Calculations on orthorhombic ordered Cs0.5Rb0.5Se in Pmc21 (on the lattice of CsRbTe2) with r2SCAN meta-GGA (remark: without LO-TO splitting) yield an ω_max(Γ) of 248 1/cm.

Calculations on CdSbP in P3m1 with sX-LDA (remark: doubtful) yield an average electron speed at the Fermi level of 9.368 10⁵ m/s.

With HSE06 hybrid DFT, we obtain for hexagonal CsScS2 in P63/mmc (at 3 GPa) a calculated bandgap of 2.5 eV.

Calculations on orthorhombic MnCrB2 in Amm2 with HISS yield a density of states within about 0.2 eV of the Fermi energy of 0.157 states/eV per atom, a spin polarization near the Fermi level of 1.18 % and a largest on-site spin moment of 3.567 μB.

With HSE06 hybrid DFT, we obtain for monoclinic FrAgF5 in C2/m (+2% biaxial strain in the (010) plane, other dimensions held) a calculated bandgap of 0.0 eV.

With r2SCAN meta-GGA, we obtain for VMoN in Imma (on the lattice of TiMoN) a density of states within about 0.2 eV of the Fermi energy of 0.546 states/eV per atom, a direction-averaged Drude plasma frequency of 3.121 eV and a directionally averaged resistivity–mean free path product of 16.80 10⁻¹⁶ Ω m².

Calculations on ZrPtCoZn in I-4m2 with GGA-PBEsol yield a C12 of 163.5 GPa, a C44 of 74.46 GPa, a largest on-site spin moment of 0.965 μB, a ν (Hill average) of 0.385, a speed of sound (longitudinal, polycrystalline) of 4.542 km/s and a transverse acoustic velocity vT in polycrystalline form of 1.967 km/s.

Calculations on Cs2HfF6 in P-3m1 with GGA-PBEsol yield a total (electronic + ionic) dielectric constant of 9.

Calculations on half-Heusler TiCoSb (+1.5% biaxial strain in the (001) plane, other dimensions held) with GW (G0W0@PBE) yield a calculated minimum direct energy gap of 1.982 eV.

With mBEEF, we obtain for HfNb2C2 in C2/m a density of states within about 0.4 eV of the Fermi energy of 0.310 states/eV per atom.

Calculations on L21 MnCo2Al with TPSS yield an average electron speed at the Fermi level of 1.596 10⁵ m/s, a spin polarization near the Fermi level of 83.89 % and a largest on-site spin moment of 2.642 μB.

With PET-OMat-S (machine-learned potential), we obtain for tetragonal CaCoGeSi2 in I4mm an average volume per atom of 17 Å3/atom.

Calculations on Ta2NbV3Mn6 in Cmmm (+1% biaxial strain in the (010) plane) with GGA-PBEsol (remark: without LO-TO splitting) yield an ω_max(Γ) of 340 1/cm.

Calculations on CsK2Cl3 in P-3m1 (on the lattice of CsK2Br3) with DFT-LDA yield a calculated minimum direct energy gap of 4.146 eV.

With OFR2, we obtain for Cs2CaS2 in Ibam an average volume per atom of 36 Å3/atom.

With HSE06 hybrid DFT, we obtain for rhombohedral ordered In0.75Al0.25As in R3m (+2.4% uniaxial strain along [11-20], other dimensions held) a calculated minimum direct energy gap of 0.622 eV, an elastic strain energy of 5.214 meV per atom and an axial stress under uniaxial loading (tensile positive) of 2.528 GPa.

With HSE06 hybrid DFT, we obtain for tetragonal Hf2TiNbN in P4/mmm (remark: without LO-TO splitting) an ω_max(Γ) of 569 1/cm.

Calculations on Mg2Cd3S3Te2 in R3m (-1.6% uniaxial strain along [11-20]) with GGA-PBEsol yield an average volume per atom of 27 Å3/atom.

Calculations on MgTaRh2 in I4/mmm with r2SCAN meta-GGA yield a D_calc of 11.22 g cm⁻³, an average distance from each atom to its closest neighbor of 2.711 Å, a lattice constant a of 4.251 Å, a c-axis length of 6.732 Å and a mean Rh-site bond distance (CN = 12) of 2.809 Å.

With optB86b-vdW, we obtain for tetragonal CoLi7 in I4/mmm a net spin moment of 0.2 μ_B/atom.

With BEEF-vdW, we obtain for hexagonal La2O3 a calculated bandgap of 3.8 eV. Measurements on it find a band gap of 6.0 eV (approximate).

With r2SCANh, we obtain for trigonal La4Y2O9 in P3m1 a calculated bandgap of 5.2 eV.

With GGA-PBEsol, we obtain for tetragonal Pt2CdGa in P4/mmm a Debye temperature from elastic wave velocities of 233.2 K.

With PET-OMat-S (machine-learned potential), we obtain for rhombohedral YSc3GaN5 in R3m a bulk modulus B0 of 181 GPa.

Calculations on tetragonal CaLa2PtO in P4/mmm with GGA-PBEsol yield a density of states within about 0.2 eV of the Fermi energy of 0.774 states/eV per atom, a shear modulus (VRH average) of 30.75 GPa, a Young's modulus (Voigt–Reuss–Hill average) of 82.13 GPa, a C11 of 137.5 GPa, a C12 of 48.42 GPa and a C13 of 56.98 GPa.

With MACE-MPA-0 (machine-learned potential), we obtain for tetragonal Au2CuSbSe4 in I-42m (at 1 GPa) (remark: without LO-TO splitting) an ω_max(Γ) of 166 1/cm.

With HSE06 hybrid DFT, we obtain for cubic Mg6Bi2N in Fm-3m a density of states within about 0.2 eV of the Fermi energy of 0.301 states/eV per atom.

Calculations on BaNaMg2In2 in P-3m1 with r2SCAN meta-GGA yield an electron-phonon resistivity at 300 K of 46 μΩ·cm.

With QSGW, we obtain for tetragonal InP in P42/mnm a calculated minimum direct energy gap of 1.488 eV. In the lab, InP (zincblende, F-43m) shows a band gap of 1.34 eV (298 K, direct).

Calculations on PbN3Cl in P21/m (+2.4% uniaxial strain along [001], other dimensions held) with GGA-PBEsol yield a total (electronic + ionic) dielectric constant of 45.

With GGA-PBEsol, we obtain for AgPbF6 in P-1 a lowest Γ-point phonon frequency excluding acoustic modes (imaginary reported as negative) of 52.15 1/cm.

Calculations on Heusler MnFe2Si (+2.4% shear strain between [110] and [001]) with MACE-MPA-0 (machine-learned potential) (remark: without LO-TO splitting) yield an ω_max(Γ) of 315 1/cm.